DFT results

When CH$_3$CH(CH$_3$)NCHCHNC(CH$_3$)CH$_3$* on Ni(111) is calculated with rev-vdW-DF2, the Bader charge on the adsorbate (net) is -0.41 e, the work function shift on adsorption at 1 adsorbate per 1.32 nm² is -1.48 eV and the harmonic ν$_{max}$ of the adsorbate is 3046 1/cm.

When silicon replacing indium complexed with titanium replacing indium (Si$_\text{In}$–Ti$_\text{In}$) in bixbyite In$_2$O$_3$ [Ia$\bar{3}$] (charge +2, C1 symmetry, local vibrational mode: the 5th highest of 5 found about its light atoms) is calculated with DFT (r2SCAN) (remark: its lab check passed, but had no case like this), the harmonic vibrational frequency is 686 1/cm, the harmonic wavenumber for ²⁸Si → ³⁰Si isotopic substitution at the Si atom of the defect is 684 1/cm and the harmonic LVM frequency (one oxygen close to the defect as ¹⁸O instead of ¹⁶O) is 672 1/cm.

We ran PBEsol ΔSCF on r2SCAN+rVV10 geometries on a C atom (bonded to N and 3 C; one of 2 alike) of intact adsorbed SiH2(NHtBu)2 on clean ($\bar{1}$11) face of HfO$_2$ in the monoclinic phase (areal coverage of 0.76 per square nanometer) (remark: its lab check passed, but had no case like this; at best metastable, as a reacted form is lower) and found that its C 1s core ionization energy (relative to the vacuum level of the surface with no adsorbate, calibrated using one experimental peak) is 291.28 eV.

When Ca on Al's site next to interstitial H in α-Al2O3 [R-3c] (charge -1, spin 1/2, about C1 symmetry, nucleus: Al with 6 O at 1.84 to 1.98 Å and 1 H at 1.91 Å, 1.91 Å from the atom with the most spin) is calculated with r2SCAN on HSE06 geometries (remark: this charge is never the stable one), the ²⁷Al quadrupolar coupling constant is -3.39 MHz and the N↑ − N↓ in the atom's Voronoi cell is 0.002 electrons.

We ran HISS on Te on Si's site near the interface of pseudomorphic Si0.75Ge0.25 on Si(001) (2.0 Å into the Si from interface 1, at a site bonded to 4 Si) (remark: one site in one model; shallow levels aren't counted) and found that its lowest-energy charge state with the Fermi level at the Si$_{0.75}$Ge$_{0.25}$ valence band edge is 2 e and its stable charge q at the Si$_{0.75}$Ge$_{0.25}$ conduction-band edge Fermi level position is 0.00 e.

When the band of the rock of CH3 bonded to Si (the highest in wavenumber of 3 such; 3 modes per cell) at the reacting site before the step O-SiMe3* + ZnEt2 → O-ZnEt* + SiMe3Et (earlier: SiMe3(NMe2) binds at O-H and loses NMe2 as HNMe2) on OH-terminated α-cristobalite SiO$_2$(101) with 4.9 single Si-OH groups per nm² (cell covering 1.6 square nanometres) is calculated with DFT (PBEsol) (remark: not checked against measurements; rough, from few k-points), the IR band intensity per simulation cell (sum over both field directions parallel to the surface) is 370 km/mol.

We ran HSE06 on r2SCAN geometries on an O atom (neighbours In at 2.05 Å (which has 6 O), In at 2.10 Å (5 O), In at 2.10 Å (5 O); 2.07 Å from the defect) at an O vacancy (charge +2; the missing O was bonded to 3 In; nearest metals In at 1.8 Å, In at 2.4 Å, In at 2.5 Å, In at 3.2 Å and In at 3.3 Å) in amorphous mixed oxide of indium, gallium and zinc in the atomic proportions 10:1:1 (remark: such values missed their lab check; a learned potential made the glass; the sign means little, as η is near 1) and found that its nuclear quadrupole coupling constant C_Q of ¹⁷O is 4.33 MHz and its EFG asymmetry parameter η is 0.76.

When mercury replacing gallium (Hg$_\text{Ga}$) in cubic GaP (charge 0, spin 1/2, about Cs symmetry, nucleus: P with 4 Ga at 2.35 to 2.37 Å, 3.76 Å from the atom with the most spin) is calculated with hybrid DFT (HSE06) (remark: probably depends on the cell's size; sensitive to the k-mesh; the isotropic part lacks core polarization), the ³¹P isotropic hyperfine interaction a$_{iso}$ is 12.0 MHz and the ³¹P anisotropic hyperfine coupling constant b (A∥ = a + 2b) is 13.0 MHz.

When an extra hydrogen atom in an interstitial position near the boundary between Al$_2$O$_3$ (amorphous) and MoS$_2$ (monolayer) (0.3 Å into monolayer MoS$_2$ from interface 2, bonded to 1 O in charge state +1 and to 1 S in charge state -1) is calculated with r2SCAN+rVV10 (remark: one site in one model; shallow levels aren't counted; includes a wider rearrangement of the stack; its depth differs with its charge), the energetically favoured defect charge q throughout the energy gap of single-layer MoS$_2$ is 1 e.

When SiHCl$_3$(ads) → SiCl$_3$(ads) + H(ads) on TaSi$_2$(10$\bar{1}$2) (Si termination, Si precoverage 7.9 nm⁻²) (1.53 nm² of surface per periodic cell) is calculated with r2SCAN+rVV10//rev-vdW-DF2 (remark: the same calculation in rev-vdW-DF2 missed its lab check on clean surfaces' barriers), the E$_{TS}$ − E$_{IS}$, with the adsorbed reactant as initial state is 0.62 eV, the E$_{TS}$ − E(separately adsorbed products) is 0.89 eV and the E$_{TS}$ − E(gas-phase reactant) is 0.14 eV.

We ran TASK on r2SCAN+rVV10 geometries on a shorted capacitor of polar (Pca21) Hf0.5Zr0.5O2 (001) on Ti-ended TiN(111) and under Nb-ended NbN(111) (8 cation planes thick, ordered alloy, rock-salt TiN and rock-salt NbN strained to fit the film, abrupt single-domain model, polarization counted from cubic fluorite, polarized away from the top interface) (remark: the same calculation in HSE06 missed its lab check; an electrode reconstructed; the film became distorted at an interface) and found that its Schottky barrier for electrons Φ$_{Bn}$ (P away from the contact) is 1.23 eV, its n-type SBH (polarization into the interface) is 0.51 eV, its p-type SBH (polarization away from the interface) is 4.08 eV and its φ$_{Bp}$ at the interface where P points from the film into the electrode is 4.80 eV.

When the gas-phase protolysis NiCp2 + CH3CH2OH → Ni(CH3CH2O)Cp + CpH is calculated with transition-state theory with Eckart tunneling on ωB97M-V//ωB97X-D3(BJ) (remark: this method missed its lab check on rates), the log10 of the ratio of reaction rate to collision rate at 100 °C in the high-pressure limit is -18.3, the log10 of the ratio of reaction rate to collision rate at 200 °C in the high-pressure limit is -15.5, the log10 of the ratio of reaction rate to collision rate at 300 °C in the high-pressure limit is -13.6 and the log10 of the ratio of reaction rate to collision rate at 400 °C in the high-pressure limit is -12.3.